formula; space group; case; method; remark; result
AsNbSi; No. 129; (100)-oriented surface, 13.9 Å film; DFT-PBE; -; mean density of states in a window of roughly ±0.2 eV centred on EF 0.368 states/eV per atom
CdCl₄Fe; No. 12; ultrathin sheet, 1 layer; rev-vdW-DF2; -; "mean density of states in a window of roughly ±0.2 eV centred on EF 0.648 states/eV per atom; degree of spin polarisation around EF -100 %; maximum local spin moment 3.508 Bohr magnetons"
GeMoSi₅W₂; No. 42; (010)-oriented surface, 6.8 Å film; DFT (LDA); -; mean density of states in a window of roughly ±0.2 eV centred on EF 0.723 states/eV per atom
AuNa₂; No. 140; -; DFT-PBEsol; -; mean density of states in a window of roughly ±0.2 eV centred on EF 0.299 states/eV per atom
CoNiSi₂; No. 123; (110)-oriented surface, 11.8 Å film; DFT-PBE; -; mean density of states in a window of roughly ±0.2 eV centred on EF 0.575 states/eV per atom
AgInSn; No. 156; (112̄0)-oriented surface, 8.5 Å film; DFT-PBE; -; mean density of states in a window of roughly ±0.2 eV centred on EF 0.519 states/eV per atom
AgCo; No. 129; (110)-oriented surface, 7.7 Å film; DFT-PBEsol; -; "mean density of states in a window of roughly ±0.2 eV centred on EF 0.631 states/eV per atom; degree of spin polarisation around EF -50.57 %; maximum local spin moment 1.783 Bohr magnetons"
Al₃Cu₂; No. 71; (001)-oriented surface, 13.9 Å film; DFT-PBEsol; -; mean density of states in a window of roughly ±0.2 eV centred on EF 0.326 states/eV per atom
O₄TiV; No. 119; (100)-oriented surface, 3.8 Å film; DFT-PBEsol; -; "mean density of states in a window of roughly ±0.2 eV centred on EF 0.585 states/eV per atom; degree of spin polarisation around EF 78.79 %; maximum local spin moment 0.697 Bohr magnetons"
MoP; P-6m2; (11-20) surface, 4.8 Å film; DFT (LDA); -; mean density of states in a window of roughly ±0.2 eV centred on EF 0.419 states/eV per atom
HfTiN2; Pmmn; (010) surface, 6.6 Å film; DFT (r2SCAN); -; mean density of states in a window of roughly ±0.2 eV centred on EF 0.355 states/eV per atom
alpha-Ti; P63/mmc; (11-20) surface, 8.8 Å film; DFT-PBE; doubtful; mean density of states in a window of roughly ±0.2 eV centred on EF 1.107 states/eV per atom